Calculated properties

We ran r2SCAN + one-dimensional multiphonon theory with HSE06 coupling on P on Al's site in wurtzite AlN in P63mc (net spin 1 μB at charge +1 and 0 μB at charge 0, in a metastable form at charge 0) (remark: one charge is never the lowest (negative U); the carrier changes its orbital on the way; one vibration describes it poorly; from an extrapolated curve; such values missed their lab check badly, and real capture can be far faster) and found that its direct multiphonon capture cross-section at 300 K (electron capture at charge +1) is 6.4e-14 cm².
When C on Si's site next to F on C's site in 4H-SiC in P63mc (on the hexagonal site of Si and the quasi-cubic site of C, and after taking an electron on the hexagonal site of C and the hexagonal site of Si, net spin 1 μB at charge -2 and 0 μB at charge -3, in a metastable form at charge -3) is calculated with r2SCAN + one-dimensional multiphonon theory with HSE06 coupling (remark: one charge is never the lowest (negative U); one charge would lose its carrier to a band; the carrier changes its orbital on the way; depends on where the coupling is taken; such values missed their lab check badly, and real capture can be far faster), the direct multiphonon capture cross-section at 300 K (electron capture at charge -2) is 1.6e-23 cm².
When Co at the La position (Co_La) in hexagonal La2O3 (net spin 2 μB at charge -2 and 1 μB at charge -3) is calculated with HISS + one-dimensional multiphonon theory with HSE06 coupling (remark: it has rearranged away from the named sites; a lower electronic state was found; a real capture probably passes through an excited state; other routes probably dominate; such values missed their lab check badly, and real capture can be far faster), the direct multiphonon capture cross-section at 300 K (electron capture at charge -2) is 4.9e-22 cm².
When a vacancy of O next to a vacancy of O in monoclinic HfO2 in P21/c (on the O site with 4 Hf neighbours at a mean 2.20 Å and the O site with 4 Hf neighbours at a mean 2.20 Å, net spin 0 μB at charge 0 and 1 μB at charge -1, in a metastable form at charge 0) is calculated with HISS + one-dimensional multiphonon theory with HSE06 coupling (remark: other routes probably dominate; such values missed their lab check badly, and real capture can be far faster), the direct multiphonon capture cross-section at 300 K (electron capture at charge 0) is 3e-18 cm².
We ran HSE06 + one-dimensional multiphonon theory on the C–C complex (C_Si–C_Si) in Si-I (net spin 1 μB at charge -1 and 0 μB at charge -2) (remark: the pair isn't bound at some charges; such values missed their lab check badly, and real capture can be far faster) and found that its direct multiphonon capture cross-section at 300 K (electron capture at charge -1) is 1.3e-16 cm², its direct multiphonon capture cross-section at 150 K (electron capture at charge -1) is 5.4e-17 cm², its direct multiphonon capture cross-section at 450 K (electron capture at charge -1) is 1.8e-16 cm², its direct multiphonon capture coefficient at 300 K (electron capture at charge -1) is 2.8e-09 cm³/s and its activation energy of the capture cross-section near 300 K (electron capture at charge -1) is 0.02 eV.
We ran DD-r2SCAN + one-dimensional multiphonon theory with HSE06 coupling on the Ge–Ge complex (Ge_Si–Ge_Si) in β-Si3N4 (net spin 1 μB at charge -1 and 0 μB at charge -2, in a metastable form at charge -2) (remark: one charge is never the lowest (negative U); such values missed their lab check badly, and real capture can be far faster) and found that its direct multiphonon capture cross-section at 300 K (electron capture at charge -1) is 4.4e-17 cm².
We ran DD-r2SCAN + one-dimensional multiphonon theory with HSE06 coupling on Fe at the Sn position (Fe_Sn) in cassiterite (SnO2) (net spin 4 μB at charge 0 and 5 μB at charge -1) (remark: from an extrapolated curve; other routes probably dominate; such values missed their lab check badly, and real capture can be far faster) and found that its direct multiphonon capture cross-section at 300 K (hole capture at charge -1) is 9.4e-18 cm².
When Au at the Zn position (Au_Zn) in wurtzite ZnO (net spin 1 μB at charge +2 and 0 μB at charge +1) is calculated with HSE06 + one-dimensional multiphonon theory (remark: such values missed their lab check badly, and real capture can be far faster), the direct multiphonon capture cross-section at 300 K (hole capture at charge +1) is 1.7e-19 cm², the direct multiphonon capture cross-section at 150 K (hole capture at charge +1) is 2.6e-21 cm², the direct multiphonon capture cross-section at 450 K (hole capture at charge +1) is 1.2e-18 cm², the direct multiphonon capture coefficient at 300 K (hole capture at charge +1) is 1.6e-12 cm³/s and the activation energy of the capture cross-section near 300 K (hole capture at charge +1) is 0.14 eV.
We ran r2SCAN + one-dimensional multiphonon theory with HSE06 coupling on the F–H complex (F_O–H_i) in corundum (Al2O3) (net spin 0 μB at charge +2 and 1 μB at charge +1, in a metastable form at charge +2) (remark: one charge is never the lowest (negative U); the pair isn't bound at some charges; one vibration describes it poorly; from an extrapolated curve; other routes probably dominate; such values missed their lab check badly, and real capture can be far faster) and found that its direct multiphonon capture cross-section at 300 K (electron capture at charge +2) is 6.5e-17 cm².
We ran r2SCAN + one-dimensional multiphonon theory with HSE06 coupling on the vacancy–H complex (V_O–H_i) in ordered Hf0.5Zr0.5O2 in Pc, #7 (on the O site with 2 Hf + 2 Zr neighbours at a mean 2.19 Å, net spin 0 μB at charge -1 and 1 μB at charge -2, in a metastable form at charge -2) (remark: one charge would lose its carrier to a band; from an extrapolated curve; such values missed their lab check badly, and real capture can be far faster) and found that its direct multiphonon capture cross-section at 300 K (electron capture at charge -1) is 1.4e-18 cm².
When the Ge–vacancy complex (Ge_Ga–V_Ga) in alpha-GaN (net spin 2 μB at charge 0 and 1 μB at charge -1) is calculated with HSE06 + one-dimensional multiphonon theory (remark: from an extrapolated curve; such values missed their lab check badly, and real capture can be far faster), the direct multiphonon capture cross-section at 300 K (electron capture at charge 0) is 1.1e-22 cm², the direct multiphonon capture cross-section at 150 K (electron capture at charge 0) is 3.2e-23 cm², the direct multiphonon capture cross-section at 450 K (electron capture at charge 0) is 4.9e-22 cm², the direct multiphonon capture coefficient at 300 K (electron capture at charge 0) is 2.7e-15 cm³/s and the activation energy of the capture cross-section near 300 K (electron capture at charge 0) is 0.08 eV.
When Hg at the Ti position (Hg_Ti) in tetragonal TiSrO3 in I4/mcm, #140 (net spin 0 μB at charge +2 and 1 μB at charge +1) is calculated with DD-r2SCAN + one-dimensional multiphonon theory with HSE06 coupling (remark: one charge is never the lowest (negative U); depends on the cell's size; may include a distortion of the host itself; other routes probably dominate; such values missed their lab check badly, and real capture can be far faster), the direct multiphonon capture cross-section at 300 K (hole capture at charge +1) is 7.1e-18 cm².
When the N–Si complex (N_O–Si_Ga) in monoclinic ZnGaInO4 in P2/m, #10 (with its cations ordered, on the O site with 2 Ga + 2 Zn neighbours at a mean 2.03 Å, net spin 1 μB at charge +1 and 0 μB at charge 0) is calculated with HSE06 + one-dimensional multiphonon theory (remark: such values missed their lab check badly, and real capture can be far faster), the direct multiphonon capture cross-section at 300 K (electron capture at charge +1) is 1.3e-14 cm², the direct multiphonon capture cross-section at 150 K (electron capture at charge +1) is 2.3e-14 cm², the direct multiphonon capture cross-section at 450 K (electron capture at charge +1) is 8.3e-15 cm², the direct multiphonon capture coefficient at 300 K (electron capture at charge +1) is 2.9e-07 cm³/s, the activation energy of the capture cross-section near 300 K (electron capture at charge +1) is -0.03 eV and the direct multiphonon capture cross-section at 300 K (hole capture at charge 0) is 6.8e-15 cm².
When the Sn–vacancy complex (Sn_Ga–V_O) in beta-Ga2O3 (on the Ga site with 4 O neighbours at a mean 1.84 Å and the O site with 3 Ga neighbours at a mean 1.91 Å, net spin 1 μB at charge +2 and 0 μB at charge +1, in a metastable form at charge +2) is calculated with r2SCAN + one-dimensional multiphonon theory with HSE06 coupling (remark: one charge is never the lowest (negative U); the pair isn't bound at some charges; other routes probably dominate; such values missed their lab check badly, and real capture can be far faster), the direct multiphonon capture cross-section at 300 K (electron capture at charge +2) is 1.3e-20 cm².
We ran HSE06 + one-dimensional multiphonon theory on Se at the O position (Se_O) in bixbyite In2O3 (net spin 1 μB at charge +5 and 0 μB at charge +4) (remark: it has rearranged away from the named sites; one charge is never the lowest (negative U); an unsure charge correction; from an extrapolated curve; other routes probably dominate; such values missed their lab check badly, and real capture can be far faster) and found that its direct multiphonon capture cross-section at 300 K (electron capture at charge +5) is 3.5e-21 cm², its direct multiphonon capture cross-section at 150 K (electron capture at charge +5) is 1.8e-22 cm², its direct multiphonon capture cross-section at 450 K (electron capture at charge +5) is 4.7e-20 cm², its direct multiphonon capture coefficient at 300 K (electron capture at charge +5) is 8.7e-14 cm³/s and its activation energy of the capture cross-section near 300 K (electron capture at charge +5) is 0.15 eV.